r2SCANh predicts that Mg2ZnO3 (space group Immm) (+1.6% uniaxial strain along [001]) has a theoretical minimum vertical band gap of 5.095 eV.
r2SCAN+D3(BJ)-ATM predicts that CaMg2CdO4 (space group Cmmm) (+3% biaxial strain in the (001) plane, other dimensions held) has a lowest q = 0 optical phonon frequency ν_opt (minus sign if imaginary) of -100.3 cm^-1, an orientationally averaged electronic relative permittivity ε_r,∞ of 3.755 and a long-wavelength refractive index n_∞ averaged over polarisation directions of 1.938.